{"formula": "tetragonal NiGa2", "sg": "I4/mmm", "xc": "r2SCAN", "remark": "with most of the surface rearranged", "Wulff shape elongation": 1.09, "flatness of the equilibrium crystal habit": 1, "percentage of total facet area from the dominant form in the equilibrium morphology [%]": 39, "Wulff-shape surface energy Σγ_hkl A_hkl/ΣA_hkl [J/m²]": 1.36, "5 nm particle formation energy [eV/atom]": -0.180, "sphericity (Wulff construction)": 0.96}
{"formula": "orthorhombic CaNb2O4", "sg": "Pbcm", "xc": "r2SCAN+rVV10", "Wulff shape elongation": 1.023, "flatness of the equilibrium crystal habit": 1.19, "percentage of total facet area from the dominant form in the equilibrium morphology [%]": 27, "Wulff-shape surface energy Σγ_hkl A_hkl/ΣA_hkl [J/m²]": 1.89, "5 nm particle formation energy [eV/atom]": -2.787, "sphericity (Wulff construction)": 0.93}
{"formula": "Pb16Zn4Ti4Nb7AsO48", "sg": "Cm", "xc": "r2SCAN", "V/N [Å3/atom]": 13.6}
{"formula": "Ba7SnW16O48", "sg": "Cm", "xc": "r2SCAN", "bulk modulus B_0 [GPa]": 93}